Calculated properties

DFT (r2SCAN) run on Ca3GaAs3 [Pnma, No. 62] finished: volume = 24.5 Å³/atom